Relaxed structures from a DFT study of a (100) superlattice of rutile TiO2 and ZrO2; 7 and 1 cation planes in turn, stress-free

They can include metastable forms, forms that only their symmetry keeps from distorting, and reference structures, such as a clean host or a free molecule. Many lattices were held, and may come from another functional. Learned potentials proposed many of the starting structures, and made any amorphous part.

A crystal, started in the rutile structure (32 O, 14 Ti and 2 Zr atoms), loosely relaxed in PBEsol with the lattice free:
48
Lattice="-0.0036 4.6179 0.0016 -0.0009 0.0021 5.9767 18.5098 -0.0146 -0.0027" pbc="T T T"
Ti 0.127 0.008 0.078
Ti 4.67 0.001 0.084
Ti 9.209 -0.002 0.066
Ti 11.479 2.305 1.435
O 3.769 0.887 1.484
O 8.308 0.895 1.484
O 12.864 0.923 1.49
O 17.752 0.878 1.486
Zr 16.189 2.301 1.486
O 1.007 3.694 1.483
O 5.568 3.725 1.485
O 10.106 3.737 1.49
O 14.627 3.726 1.486
Ti 2.394 2.311 1.574
Ti 6.939 2.308 1.572
Ti 13.742 4.606 2.908
O 15.21 1.309 2.981
O 1.502 1.401 2.979
O 6.037 1.419 2.98
O 10.582 1.428 2.981
O 3.292 3.197 2.98
O 7.839 3.202 2.98
O 12.369 3.217 2.984
O 17.169 3.295 2.979
Ti 0.127 0.009 3.067
Ti 4.669 0.002 3.072
Ti 9.209 -0.001 3.054
Ti 11.478 2.306 4.423
O 3.768 0.888 4.472
O 8.308 0.896 4.472
O 12.863 0.924 4.479
O 17.752 0.879 4.474
Zr 16.189 2.302 4.474
O 1.007 3.695 4.471
O 5.568 3.726 4.473
O 10.106 3.738 4.478
O 14.627 3.727 4.474
Ti 2.394 2.312 4.562
Ti 6.938 2.309 4.56
Ti 13.741 4.607 5.896
O 15.209 1.31 5.97
O 1.502 1.402 5.967
O 6.037 1.42 5.968
O 10.581 1.429 5.969
O 3.292 3.198 5.968
O 7.839 3.203 5.968
O 12.368 3.218 5.972
O 17.168 3.297 5.967

A crystal, started in the rutile structure (Ti7ZrO16), relaxed in PBEsol with the lattice free:
{"group": "P2", "cell": {"a": 4.619, "b": 2.991, "c": 18.512, "beta": 90.1}, "sites": [["O", "2e", 0.1914, 0.0177, 0.3032], ["O", "2e", 0.1934, 0.0181, 0.5487], ["O", "2e", 0.1977, 0.018, 0.7936], ["O", "2e", 0.215, 0.0173, 0.053], ["O", "2e", 0.2989, 0.5189, 0.1798], ["O", "2e", 0.3061, 0.5186, 0.4261], ["O", "2e", 0.3082, 0.5163, 0.9157], ["O", "2e", 0.3087, 0.5181, 0.6713], ["Ti", "1b", 0, 0.4857, 0.5], ["Ti", "2e", 0.0004, 0.4866, 0.7454], ["Ti", "2e", 0.4995, 0.9862, 0.8679], ["Ti", "2e", 0.4999, 0.9849, 0.3774], ["Zr", "1a", 0, 0.516, 0]]}

A crystal, started in the rutile structure (Ti7ZrO16), relaxed in r2SCAN+rVV10 with the lattice free:
{"group": "P2", "cell": {"a": 4.609, "b": 2.995, "c": 18.481, "beta": 90.07}, "sites": [["O", "2e", 0.1909, 0.0104, 0.3033], ["O", "2e", 0.1927, 0.0104, 0.5486], ["O", "2e", 0.1974, 0.0105, 0.7932], ["O", "2e", 0.2161, 0.0105, 0.053], ["O", "2e", 0.2991, 0.5106, 0.1799], ["O", "2e", 0.3067, 0.5106, 0.4261], ["O", "2e", 0.308, 0.5102, 0.9153], ["O", "2e", 0.3093, 0.5104, 0.671], ["Ti", "1b", 0, 0.5045, 0.5], ["Ti", "2e", 0, 0.5051, 0.2548], ["Ti", "2e", 0.4986, 0.0024, 0.8676], ["Ti", "2e", 0.4998, 0.0031, 0.6225], ["Zr", "1a", 0, 0.5103, 0]]}

A crystal, started in the rutile structure (Ti7ZrO16), relaxed in LDA with the lattice free:
{"group": "P2/m", "cell": {"a": 4.576, "b": 2.963, "c": 18.347, "beta": 90.04}, "sites": [["O", "2m", 0.1914, 0, 0.3035], ["O", "2m", 0.1925, 0, 0.5487], ["O", "2m", 0.1968, 0, 0.7932], ["O", "2m", 0.2176, 0, 0.0531], ["O", "2n", 0.2997, 0.5, 0.18], ["O", "2n", 0.3066, 0.5, 0.9152], ["O", "2n", 0.307, 0.5, 0.4262], ["O", "2n", 0.3089, 0.5, 0.6711], ["Ti", "1f", 0, 0.5, 0.5], ["Ti", "2m", 0.4979, 0, 0.8675], ["Ti", "2m", 0.4996, 0, 0.6225], ["Ti", "2n", 0.0004, 0.5, 0.2549], ["Zr", "1b", 0, 0.5, 0]]}
